Computed values

Crystal, Space group, Method, Theoretical electronic band gap [eV]
InGaAlP3, P3m1, M06-2X, 4.2